Computed values

crystal & symmetry & functional & result & measured \\
\hline
Nb$_2$PtZn & No. 47 & r²SCAN & incompressibility 196 GPa & - \\
La2RhGe & P21/m & r²SCAN & DOS(E$_F$) 0.59 per eV per atom & - \\
Al$_2$GaIr$_2$NiTi$_3$ & No. 38 & r²SCAN & elastic constant C$_{44}$ 91.4 GPa; elastic constant C$_{55}$ 108 GPa; elastic constant C$_{66}$ 108 GPa & - \\
Ra2AmSbO6 & R-3m & r²SCAN shifted to the HSE06 gap & refractive index n (λ → ∞) 1.98; electronic contribution to the dielectric constant 3.92; RI at 589 nm 2.04; E$_{onset}$ (direct absorption, α = 1/μm) 2.73 eV; calculated optical absorption onset relative to E$_g$ 0.07 eV; E$_{onset}$ (direct absorption, α = 10/μm) 3.16 eV & - \\
CaO$_6$Pb$_2$Ru & No. 148 & r²SCAN & E$_f$ -1.59 eV per atom & - \\
La$_2$SSb & No. 164 & r²SCAN+rVV10 & nearest-neighbour La–S distance 2.98 angstrom; nearest-neighbour La–Sb distance 3.18 angstrom & - \\
InO$_4$RhZn & No. 74 & r²SCAN & elastic constant C$_{44}$ 59.5 GPa; elastic constant C$_{55}$ 59.5 GPa; elastic constant C$_{66}$ 51.0 GPa & - \\
Sc6GaAl2 & P42/mnm & r²SCAN & magnetic moment 0.00 μ_B/atom & - \\
Ag$_2$BiBr$_8$Cs$_3$ & No. 164 & r²SCAN+rVV10 & mean Bader effective charge Q$_B$ of Cs 0.87 e; mean Bader effective charge Q$_B$ of Ag 0.49 e; mean Bader effective charge Q$_B$ of Bi 1.46 e; mean Bader effective charge Q$_B$ of Br -0.63 e & - \\
Pb2UTeO8 & P21/c & HSE & calculated bandgap energy 3.49 eV & - \\
CsFeS$_3$Y & No. 11 & r²SCAN+rVV10 & mean Bader effective charge Q$_B$ of Cs 0.82 e; mean Bader effective charge Q$_B$ of Y 2.01 e; mean Bader effective charge Q$_B$ of Fe 0.93 e; mean Bader effective charge Q$_B$ of S -1.26 e & - \\
NbSn$_4$Ti & No. 140 & r²SCAN & R(450 nm) 47 %; R(550 nm) 48 %; R(633 nm) 50 %; R(650 nm) 51 % & - \\
Sn4OSe3 & Pmn21 & r²SCAN+rVV10 shifted to the HSE06 gap & refractive index at 589 nm for light polarized along a 4.22; refractive index along the b axis at 589 nm 4.10; refractive index at 589 nm for light polarized along c 3.96 & - \\
O$_7$Os$_2$Yb$_2$ & No. 74 & r²SCAN & nearest-neighbour Os–O distance 1.95 angstrom; nearest-neighbour Yb–O distance 2.16 angstrom & - \\
F$_4$HgYb & No. 123 & r²SCAN & mean Bader effective charge Q$_B$ of Yb 2.18 e; mean Bader effective charge Q$_B$ of Hg 0.98 e; mean Bader effective charge Q$_B$ of F -0.79 e & - \\
Cu$_6$Se$_8$VW & No. 216 & r²SCAN shifted to the HSE06 gap & α$_{dir}$(589 nm) 1.1 per μm; ideal solar cell efficiency η (thickness L = 0.5 μm, direct absorption) 27.1 % & - \\
Li2CeCl6 & P-31c & r²SCAN+rVV10 & average atomic basin volume of lithium from Bader analysis 3.7 Å^3; average atomic basin volume of cerium from Bader analysis 17.5 Å^3; average atomic basin volume of chlorine from Bader analysis 31.6 Å^3 & - \\
BrCl$_5$Cs$_2$Th & No. 107 & r²SCAN+rVV10 & average atomic basin volume of cesium from Bader analysis 38.7 Å^3; average atomic basin volume of thorium from Bader analysis 19.8 Å^3; average atomic basin volume of bromine from Bader analysis 38.5 Å^3; average atomic basin volume of chlorine from Bader analysis 34.3 Å^3 & - \\
Au2ZnSn2 & P21/m & r²SCAN & CIELAB lightness L* 90; a* 2; CIE b* 2; C*$_{ab}$ 3 & - \\
Cs$_6$InP$_3$ & No. 11 & r²SCAN+rVV10 & average volume per atom 36.9 A^3/atom & - \\
Ba$_4$Nb$_2$O$_9$ & No. 176 & r²SCAN & incompressibility 81 GPa & - \\
Li2TbSbS4 & P2/m & r²SCAN & effective mass of electrons 0.45 m₀ & - \\
Ni$_6$PdV$_2$ & No. 12 & r²SCAN & ε′(633 nm) -8.1; imaginary dielectric function ε$_2$(633 nm) 56 & - \\
F$_6$Fr$_2$RbY & No. 225 & r²SCAN & average atomic basin volume of francium from Bader analysis 42.2 Å^3; average atomic basin volume of rubidium from Bader analysis 24.1 Å^3; average atomic basin volume of yttrium from Bader analysis 12.1 Å^3; average atomic basin volume of fluorine from Bader analysis 18.0 Å^3 & - \\
H$_4$MgRb$_2$ & No. 62 & r²SCAN & Rb 4p electron count per atom (filled states) 6.0; centroid of the occupied Rb 4p PDOS (E$_{VBM}$ = 0) -9.88 eV; H 1s electron count per atom (filled states) 1.6; centroid of the occupied H 1s PDOS (E$_{VBM}$ = 0) -0.68 eV & - \\
O$_6$P$_2$Sr & No. 15 & r²SCAN shifted to the HSE06 gap & refractive index at 589 nm for light polarized nearly perpendicular to the ab plane 1.56; refractive index along the b axis at 589 nm 1.59; n(589 nm) at 3° from the a axis 1.59 & O6P2Sr (amorphous): refractive index = 1.5591 (at 546.06 nm, melt-quenched glass) \\
Zr5Ga3O & P63/mcm & r²SCAN & ρλ figure of merit along the worst transport axis 34.1 ×10⁻¹⁶ Ω m² & - \\
C$_9$H$_{10}$Br$_3$NO & No. 2 & r²SCAN+rVV10 & hole effective mass at 13° from the c axis 5.3 m₀; m$_h$ at 13° to the (100) plane normal 10 m₀; effective mass of holes at 26° to the b-axis 18 m₀ & - \\
BaNb$_8$O$_{14}$ & No. 55 & r²SCAN & energy spacing of the two uppermost valence bands 0.00 eV & - \\
Hf6Pt7Al16 & Fm-3m & r²SCAN & R(450 nm) 51 %; R(550 nm) 44 %; R(633 nm) 46 %; R(650 nm) 47 % & - \\
orthorhombic FeO$_3$Y & No. 62 & HSE & calculated bandgap energy 3.66 eV & band gap = 2.58 eV \\
LaSc$_2$Zn & No. 123 & r²SCAN & elastic constant C$_{11}$ 93.2 GPa; elastic constant C$_{12}$ 22.9 GPa; elastic constant C$_{13}$ 34.4 GPa; elastic constant C$_{33}$ 81.4 GPa; elastic constant C$_{44}$ 46.5 GPa; elastic constant C$_{66}$ 42.7 GPa & - \\